Computed values

With DFT (PBEsol), we obtain for the (100) surface of monoclinic V2GeO6 (C2/m) (6.9 Å thick film) a net spin moment of 0.22 μB/atom. Calculations on the (110) surface of tetragonal FeNi3 (P4/mmm) (3.5 Å thick film) with HSE06 hybrid DFT yield a net spin moment of 1.50 μB/atom. With r²SCAN+rVV10, we obtain for the (100) surface of tetragonal PdCo3 (I4/mmm) (5.4 Å thick film) a net spin moment of 1.57 μB/atom. With r2SCAN meta-GGA, we obtain for the (100) surface of tetragonal CrTiHf2N4 (I-4m2) (8.8 Å thick film) a net spin moment of 0.41 μB/atom. Calculations on monoclinic MnCu4Te2Se2 (C2) with DFT (PBEsol) yield a net spin moment of 0.33 μB/atom. Calculations on the (11-20) surface of hexagonal CuGdGe (P63/mmc) (6.3 Å thick film) with r2SCAN meta-GGA yield a net spin moment of 2.50 μB/atom. Calculations on the (110) surface of tetragonal AuPdV (I4mm) (13.6 Å thick film) with HSE06 hybrid DFT yield a net spin moment of 0.88 μB/atom. Calculations on a two-dimensional (2D) nanosheet of trigonal CrSeBr (P3m1) (1L) with HSEsol yield a net spin moment of 1.00 μB/atom. Calculations on the (100) surface of MgMnCu2S4 (I-42m) (10.6 Å film) with DFT (PBEsol) yield a net spin moment of 0.50 μB/atom. With HSE06 hybrid DFT, we obtain for TmPtP (P-6m2) a net spin moment of 0.47 μB/atom. With PBEsol+SOC, we obtain for Er2O2Se (P-3m1) a net spin moment of 1.12 μB/atom. Calculations on tetragonal VRb2F2Br4 (I4/mmm) with DFT (PBEsol) yield a net spin moment of 0.11 μB/atom.